DFT results

Within r2SCAN+rVV10, Tb₇MnI₁₂ (R3̄, no. 148) is found to have a M_tot (excl. 4f) of 0.00 μB per formula unit.

Within r2SCAN+rVV10, CsCdBi (P4/nmm, no. 129) is found to have an electric field gradient V_zz at Cs of 0.70 ×10²¹ V/m², an asymmetry parameter η of the Cs EFG tensor of 0.00, a Cs quadrupolar coupling constant C_Q (absolute value) of 0.058 MHz, a highest NQR transition frequency for Cs of 0.012 MHz, an electric field gradient V_zz at Cd of -1.02 ×10²¹ V/m² and an asymmetry parameter η of the Cd EFG tensor of 0.00.

Tl(NO₃)₂ (P1, no. 1) was studied in r2SCAN + SOC, where its spin splitting of the valence band equals 1 meV and its CB spin splitting equals 0.00 meV.

Within r2SCAN+rVV10, BaGaAs (C2/m, no. 12) is found to have a DOS at the Fermi level of 0.16 per eV per atom.

Within r2SCAN, SrCo₂Ga₉ (P6/mmm, no. 191) is found to have a mean Sr Bader volume of 20.2 Å^3, a mean Co Bader volume of 13.4 Å^3 and a mean Ga Bader volume of 17.6 Å^3.

TaIr₄Al₃ (P4/mmm, no. 123) was studied in r2SCAN, where its plasma energy ħω_p equals 5.61 eV, its RMS Fermi velocity equals 9.04 ×10⁵ m/s, its interconnect figure of merit ρλ equals 14.7 ×10⁻¹⁶ Ω m², its min. plasma freq. equals 5.36 eV, its highest plasma frequency ω_p in any direction equals 5.73 eV and its ρλ along the most favorable axis equals 13.4 ×10⁻¹⁶ Ω m².

Within r2SCAN+U, Co2P2O7 (P21/c) is found to have a band gap pressure coefficient of -7.9 meV/GPa, a theoretical band gap volume deformation potential of 0.91 eV, a theoretical derivative of the smallest direct gap with respect to ln V of 1.38 eV, a logarithmic volume derivative of the magnetic moment of 0.03 and a bulk modulus −V(∂P/∂V) of 116 GPa.

La₈CoNiIr₂ (Cmmm, no. 65) was studied in r2SCAN, where its interband ε_2 at 0.5 eV equals 45, its interband ε_2 at 0.75 eV equals 31, its interband ε_2 at 1 eV equals 25, its interband ε_2 at 1.25 eV equals 31, its interband ε_2 at 1.5 eV equals 31 and its interband ε_2 at 2 eV equals 16.

Ca₂Cu₄ZnGe₃ (P4̄m2, no. 115) was studied in r2SCAN, where its mean atomic volume equals 17.1 A^3/atom.

Within r2SCAN+rVV10 shifted to the HSE06 gap, Ba₂MgBiSb (Cmc2₁, no. 36) is found to have a theoretical blueshift of the absorption onset from the bandgap of 0.18 eV, a direct absorption onset at α = 10 μm⁻¹ of 1.95 eV, an α_direct at λ = 589 nm of 18 per μm and a photovoltaic efficiency limit of a 0.5 μm film from direct optical transitions of 27.9 %.

Within r2SCAN, SrCa₁₂Zn₆ (Im3̄, no. 204) is found to have an asymmetry parameter η of the Zn EFG tensor of 0.60, a Zn quadrupolar coupling constant C_Q (absolute value) of 3.32 MHz and a highest NQR transition frequency for Zn of 0.937 MHz.

Within HSE06, TlBiCo₂Cl₈ (R3̄, no. 148) is found to have a maximum absolute local magnetic moment on Co (atomic-sphere integration) of 2.56 Bohr magnetons.

Y3Zr2N4 (P-3m1) was studied in r2SCAN+rVV10, where its interband ε_2 at 0.5 eV equals 43, its interband ε_2 at 0.75 eV equals 42, its interband ε_2 at 1 eV equals 29, its interband ε_2 at 1.25 eV equals 29, its interband ε_2 at 1.5 eV equals 18 and its interband ε_2 at 2 eV equals 9.6.

DyCuIn (P6̄2m, no. 189) was studied in r2SCAN, where its CIE L* equals 77, its CIE a* equals -1, its colour coordinate b* equals 3 and its CIE 1976 a,b chroma equals 4.

ScCrTe₄ (Imma, no. 74) was studied in r2SCAN+rVV10, where its electric field gradient V_zz at Sc equals -1.77 ×10²¹ V/m², its asymmetry parameter η of the Sc EFG tensor equals 0.86, its Sc quadrupolar coupling constant C_Q (absolute value) equals 9.43 MHz, its highest NQR transition frequency for Sc equals 1.86 MHz, its electric field gradient V_zz at Cr equals -1.28 ×10²¹ V/m² and its asymmetry parameter η of the Cr EFG tensor equals 0.57.

Within r2SCAN, PdIrTeO₆ (P3̄1c, no. 163) is found to have a number of electrons in occupied 5p states per Te atom of 1.3, a DOS-weighted average of E − E_F over occupied Te 5p states of -7.20 eV, a number of electrons in occupied 2p states per O atom of 4.9 and a DOS-weighted average of E − E_F over occupied O 2p states of -4.65 eV.

Ta₂CoAs (P2₁/m, no. 11) was studied in r2SCAN, where its DOS at the Fermi level equals 0.45 per eV per atom.

Within r2SCAN, the 99Ru Mössbauer spectrum of LaRuGe2Si (I4mm) is found to have a Ru IS vs. Ru metal of -0.27 mm/s, a quadrupole coupling eQV_zz at the Ru site of -0.14 mm/s, an electric field gradient V_zz at Ru of -1.80 ×10²¹ V/m² and an asymmetry parameter η of the Ru EFG tensor of 0.00.

Within HSE06, KTlHgSnTe₄ (I222, no. 23) is found to have a theoretical VBM–CBM gap of 1.36 eV.

Pd4PtSb2 (P4/mmm) was studied in r2SCAN, where its small-sphere absorption in water over the 400–700 nm range equals 16 μm²/μm³ and its small-sphere absorption in water over the 700–1350 nm range equals 5.8 μm²/μm³.

Hg4TeSe2S (I-42m) was studied in r2SCAN+rVV10, where its reflectance at 450 nm equals 32 %, its reflectance at 550 nm equals 36 %, its reflectance at 633 nm equals 34 % and its reflectance at 650 nm equals 33 %.

ScMnAu₄ (P4/mmm, no. 123) was studied in r2SCAN, where its mean Bader charge on scandium atoms equals 1.71 e, its mean Bader charge on manganese atoms equals 1.05 e and its mean Bader charge on gold atoms equals -0.69 e.

KRh₂SbP (I4mm, no. 107) was studied in r2SCAN, where its mean Bader charge on potassium atoms equals 0.79 e, its mean Bader charge on rhodium atoms equals -0.30 e, its mean Bader charge on antimony atoms equals 0.06 e and its mean Bader charge on phosphorus atoms equals -0.25 e.

Within r2SCAN shifted to the HSE06 gap, Cs₂ZnSn (Cmcm, no. 63) is found to have a theoretical blueshift of the absorption onset from the bandgap of 0.07 eV, a direct absorption onset at α = 10 μm⁻¹ of 1.49 eV, an α_direct at λ = 589 nm of 45 per μm and a photovoltaic efficiency limit of a 0.5 μm film from direct optical transitions of 29.6 %.

Within r2SCAN, MnRh₄Ga₃ (R3̄m, no. 166) is found to have a CIE L* of 75, a CIE a* of -1, a colour coordinate b* of 1 and a CIE 1976 a,b chroma of 1.

Within r2SCAN+rVV10, CH5N5O (Fdd2) is found to have a number of electrons in occupied 2p states per N atom of 3.6 and a DOS-weighted average of E − E_VBM over occupied N 2p states of -5.45 eV.

Nb₂Te (C2/m, no. 12) was studied in r2SCAN, where its DOS at E_F with SOC equals 0.49 per eV per atom.

Within r2SCAN, AgZnPdF₆ (C2/c, no. 15) is found to have an electric field gradient V_zz at Ag of -4.51 ×10²¹ V/m², an asymmetry parameter η of the Ag EFG tensor of 0.59, an electric field gradient V_zz at Zn of 3.06 ×10²¹ V/m², an asymmetry parameter η of the Zn EFG tensor of 0.05, a Zn quadrupolar coupling constant C_Q (absolute value) of 9.03 MHz and a highest NQR transition frequency for Zn of 2.71 MHz.

BaCe₂CoS₅ (I4/mcm, no. 140) was studied in r2SCAN, where its electron effective mass m_n* (density of states) equals 3.0 mₑ, its effective density of states for electrons at room temperature equals 1.3e+20 cm^-3, its energy offset of the next same-spin conduction band equals 0.10 eV, its valence band DOS mass equals 22 mₑ, its valence-band effective DOS at room temperature equals 2.6e+21 cm^-3 and its energy separation to the next valence band of the same spin equals 0.00 eV.

CoFeP₂O₇ (P1, no. 1) was studied in r2SCAN+U, where its closest P–O contact distance equals 1.51 Å, its closest Co–O contact distance equals 2.00 Å and its closest Fe–O contact distance equals 2.04 Å.

Ba₄Fe₃O₁₀ (I4/mmm, no. 139) was studied in HSE06, where its maximum absolute local magnetic moment on Fe (atomic-sphere integration) equals 3.79 Bohr magnetons.

PdZn₈ (I4/mmm, no. 139) was studied in r2SCAN, where its heat of formation equals -0.14 eV per atom.